Calculated properties

TaNbC2(11-20) surface [P-6m2], 7.4 Å thick layer by PBEsol → specific surface energy 2.54 J m-2
MgPb(001) surface [C2/m], 10.7 Å thick layer by r²SCAN+rVV10 (remark: doubtful: it includes the strain energy of another functional's geometry) → specific surface energy 0.50 J m-2
SnGe3Te4(010) surface [Cm], 8.4 Å thick layer by PBEsol → specific surface energy 0.33 J m-2
Fe4Co [I4/mmm], (001) surface, 14.1 Å film by WC (remark: doubtful: it includes the strain energy of another functional's geometry) → specific surface energy 3.05 J m-2
A-type Sc2O3(0001) surface, 11.1 Å thick layer by PET-OMat-S+D3(BJ) (machine-learned potential) → specific surface energy 0.83 J m-2
TiVSi4(110) surface [F222], 4.1 Å thick layer by PET-OMat-S (machine-learned potential) → specific surface energy 1.72 J m-2
RuCuAl2(110) surface [P4/mmm], 6.4 Å thick layer by r²SCAN → specific surface energy 1.80 J m-2
CuAuSn(001) surface [I4/mmm], 19.2 Å thick layer by PBEsol → specific surface energy 0.81 J m-2
rock-salt PbSe(001) surface, 12.4 Å thick layer by MACE-MPA-0 (machine-learned potential) → specific surface energy 0.15 J m-2
BeCoNiGe(110) surface [F-43m], 7.7 Å thick layer by PBEsol → specific surface energy 1.59 J m-2
β-Sn3N4(0001) surface, 3.4 Å thick layer by PET-OMat-S (machine-learned potential) (remark: doubtful: the cells may differ in a second way, such as a distortion that only some of them made, so their differences needn't come from the stated change) → specific surface energy 0.79 J m-2
tetragonal WSi2 [I4/mmm], (101) surface, 12.0 Å film by MACE-MPA-0 (machine-learned potential) → specific surface energy 2.24 J m-2